Computed values

RPBE//rev-vdW-DF2 run on dissociation of adsorbed CH3C(O)2CHC(CH3)O into adsorbed CH3C(O)2CHC(CH2)O and H on Ru(10-15) finished: reaction barrier measured from the adsorbed reactant = 0.40 eV
optB88-vdW//rev-vdW-DF2 run on CH2CH* dissociation into CH2* and CH* on Pt(111) (remark: the same calculation in rev-vdW-DF2 missed its lab check) finished: reaction barrier measured from the adsorbed reactant = 1.60 eV
rev-vdW-DF2 run on reaction Ir(acac)(CO)2* → Ir(acac)(CO)* + CO* on Ir(111) precovered with 1.2 acac per nm², 1.61 nm² cell, acac: acetylacetonate (remark: this method missed its lab check on clean surfaces' barriers) finished: reaction barrier measured from the adsorbed reactant = 0.53 eV, apparent activation barrier, referenced to the gas-phase reactant = -2.21 eV, transition-state energy relative to that on the clean surface, both referenced to the gas phase = 0.35 eV
optB88-vdW//rev-vdW-DF2 run on CHCHCC* dissociation into C2H2* and C2* on Mo(111) (remark: the same calculation in rev-vdW-DF2 missed its lab check) finished: reaction barrier measured from the adsorbed reactant = 0.57 eV
rev-vdW-DF2 run on dissociation of adsorbed CH3C(CH3)NCCHN into adsorbed CH3C(CH2)NCCHN and H on the Al/Co-terminated CoAl(110) surface (remark: this method missed its lab check) finished: reaction barrier measured from the adsorbed reactant = 0.87 eV
r2SCAN+rVV10//rev-vdW-DF2 run on the reaction cyclo[C(C)CCHCHCH]* → CCHCHCHCC* on Al/Sc-terminated Al3Sc(111) (remark: the same calculation in rev-vdW-DF2 missed its lab check) finished: reaction barrier measured from the adsorbed reactant = 0.86 eV
RPBE//rev-vdW-DF2 run on SiF2N(CH3)2(ads) → SiFN(CH3)2(ads) + F(ads) on Si-terminated C54-phase TiSi2(111) finished: reaction barrier measured from the adsorbed reactant = 0.70 eV
optB88-vdW//rev-vdW-DF2 run on dissociation of adsorbed CH3NHCH2 into adsorbed CH3NHCH and H on Rh(111) (remark: the same calculation in rev-vdW-DF2 missed its lab check) finished: reaction barrier measured from the adsorbed reactant = 0.56 eV
optB88-vdW//rev-vdW-DF2 run on dissociation of adsorbed Ti(NH2)Br3 into adsorbed Ti(NH)Br3 and H on the N/Ti-terminated TiN(100) surface (remark: the same calculation in rev-vdW-DF2 missed its lab check) finished: reaction barrier measured from the adsorbed reactant = 1.40 eV
rev-vdW-DF2 run on reaction Mo(OH)* → Mo* + OH* on Si-terminated hexagonal MoSi2(10-11) (remark: this method missed its lab check; the saddle has no imaginary mode on a rigid slab) finished: reaction barrier measured from the adsorbed reactant = 0.72 eV
optB88-vdW//rev-vdW-DF2 run on the reaction MoO(OH)Cl2* → MoO2Cl2* + H* on Si-terminated Mo5Si3(110) (remark: the same calculation in rev-vdW-DF2 missed its lab check; a bond is so stretched that an adsorbate may be little more than its pieces; a lower path, on which other bonds change too, may exist; the barrier may be far too high, as the path may not begin at the reactant's lowest pose) finished: reaction barrier measured from the adsorbed reactant = 1.55 eV
optB88-vdW//rev-vdW-DF2 run on dissociation of adsorbed Al(CH3)3F into adsorbed Al(CH3)3 and F on the Al/Ir-terminated IrAl(110) surface (remark: the same calculation in rev-vdW-DF2 missed its lab check) finished: reaction barrier measured from the adsorbed reactant = 1.79 eV